Sc3CuO6 (#2)
functional: MACE-MPA-0+D3(BJ) (machine-learned potential)
shear modulus (Hill average): 72.93 GPa
Young's modulus (Hill average): 191.8 GPa
highest zone-centre vibration of the computed cell: 637.6 cm⁻¹
Poisson's ratio (Hill average): 0.315
longitudinal speed of sound in a polycrystal: 7.785 km/s
transverse speed of sound in a polycrystal: 4.045 km/s

Y3AgCu2 (#123)
functional: MACE-MPA-0 (machine-learned potential)
remark: without LO-TO splitting
top optical phonon: 134 cm-1

Ti8Al2C3N3 (P-3m1)
functional: r2SCAN+SOC
density of states within about 0.4 eV of the Fermi level: 0.311 states/eV per atom

VW2GeSi5 (#42), (010) surface plane, 20.4 Å thick layer
functional: GGA-PBEsol
work function: 4.41 eV

Zr3PtNi2Zn3 (#189)
functional: PBEsol+DMFT
largest lasting moment of a d shell in the paramagnet: 0.048 μB
largest instantaneous moment of a d shell: 1.026 μB
mass enhancement of the quasiparticles: 1.050

Fe3IrAl4 (P4/mmm)
functional: BEEF-vdW
density of states within about 0.4 eV of the Fermi level: 0.878 states/eV per atom
spin polarisation near the Fermi level: -51.68 %
largest spin moment on one atom: 0.808 μB

CrPd3Au (#15), (001) surface plane, 6.8 Å thick layer
functional: GGA-PBEsol
remark: not the ground state
density of states within about 0.2 eV of the Fermi level: 1.211 states/eV per atom
spin polarisation near the Fermi level: 58.78 %
largest spin moment on one atom: 3.429 μB

ordered Hg0.5Zn0.5Se0.5Te0.5 (#156), (11-20) surface plane, 6.4 Å thick layer
functional: SevenNet-0 (machine-learned potential)
surface energy: 0.11 J/m2

Mg9Si5 (P63/m), Ge substituting for Si (site 2 of 3), 1 in 10
functional: HSE
substitution energy: -0.32 eV

WSTe (#160), sheet, 4 ML
functional: PET-MAD-S 1.6+D3(BJ) (machine-learned potential)
cleavage energy: 0.36 J/m2

ordered Cd0.5Hg0.5Se0.5Te0.5 (#156)
functional: r²SCAN
lattice constant a: 4.505 Å
lattice constant c: 22.01 Å

SrNiCuSi (#187), (11-20) surface plane, 10.1 Å thick layer
functional: r²SCAN
surface energy: 1.21 J/m2

PdTl2Br2Cl4 (I4/mmm), (100) surface, 10.4 Å film
functional: vdW-DF-C09
electron affinity: 6.22 eV

Fe3Pd13 (#38), substitutional copper impurity at the palladium site (Cu_Pd) (site 3 of 7), 1/26 substitution
functional: r²SCAN
substitution energy: 0.10 eV

Ir3Zn2 (R-3m), (10-11) surface, 4.7 Å film
functional: GGA-PBEsol
work function: 4.94 eV

BaSr2Mn2Si4O14 (#5), neutral manganese monovacancy (V_Mn) (10-fold site), 46-atom simulation cell
functional: GGA-PBEsol
net spin moment of the cell: 9 μB
largest spin moment on one atom: 2.499 μB